Simulation summary

Formula & System & Method & Remark & Charge state of lowest formation energy with EF at the silicon valence band edge [e] & Stable charge state at the Si CBM [e] \\
\hline
interstitial H near the SiO₂/Si(111) interface & 2.0 Å deep in the amorphous SiO₂ measured from interface #2, number of bonds: 1 to O for charge +1 e, 1 to H for charge -1 e & HISS & one site in one model; shallow levels aren't counted; the defect moves or rebonds away from this site & 1 & -1 \\